Simulation summary

| formula | theory | remark | valence band maximum relative to the vacuum level [eV] | conduction band minimum relative to the vacuum level [eV] |
|---|---|---|---|---|
| monolayer h-BN under 1.5% of biaxial tension | HSE06+D3(BJ)//r2SCAN+rVV10 | a thin slab's edges, which may be those of its other face | -6.63 | -0.92 |